crystal, space group, case, functional, remark, result
hafnium dioxide, "Pca21, orthorhombic", "nearest-neighbor Sc_{Hf}–Ta_{Hf} pair, charge -1, spin 1/2, about C1 symmetry, nucleus: Sc with 7 O at 2.12 to 2.34 Å, part of the defect, 3.67 Å from the atom with the most spin", DD-PBE0 on HSE06 geometries, the electron may be partly the host's own, net spin on the atom (in its Voronoi cell) 0.001 electrons
ordered Hf0.5Zr0.5O2, "Pc, monoclinic", "nearest-neighbor C_{O}–Ti_{Hf} pair, polar orthorhombic phase, Hf and Zr in alternate (001) planes, charge -1, spin 1/2, on the O site with 2 Hf and 1 Zr at a mean 2.11 Å, about C1 symmetry, nucleus: Zr with 6 O at 2.03 to 2.32 Å and 1 C at 2.27 Å, 2.27 Å from the atom with the most spin", HSE, this charge is never the stable one, net spin on the atom (in its Voronoi cell) 0.012 electrons; net p spin on the atom (in its PAW sphere) 0.001 electrons; net d spin on the atom (in its PAW sphere) 0.005 electrons; net f spin on the atom (in its PAW sphere) 0.001 electrons
4H-carborundum, -, "complex formed by vanadium substituting for Si and a C monovacancy, 4H polytype, charge -2, spin 1/2, on the hexagonal site of C and the quasi-cubic site of Si, about Cs symmetry, nucleus: Si with 3 C at 1.92 to 1.96 Å and 1 V at 2.58 Å, 2.58 Å from the atom with the most spin, mean of 2 alike", PBEsol on HSE06 geometries, -, net spin on the atom (in its Voronoi cell) -0.015 electrons
diamond cubic elemental silicon, "Fd-3m, cubic", "nearest-neighbor S_{Si}–F_{i} pair, charge 0, spin 1/2, about Cs symmetry, nucleus: Si with 1 S at 2.31 Å and 3 Si at 2.33 to 2.36 Å, 3.96 Å from the atom with the most spin", HSE, probably depends on the cell's size; sensitive to the k-mesh, net spin on the atom (in its Voronoi cell) 0.058 electrons; net s spin on the atom (in its PAW sphere) 0.001 electrons; net p spin on the atom (in its PAW sphere) 0.017 electrons; net d spin on the atom (in its PAW sphere) 0.001 electrons